## Mg2NiB6 (Pbam), (001) surface
RPBE results
adsorption energy of atomic carbon at the GGA-RPBE level: 4.53 eV

## thorium oxide sulfide (P2_13, No. 198)
r2SCAN+rVV10 results
shear elastic modulus: 37 GPa
modulus of elasticity in tension: 100 GPa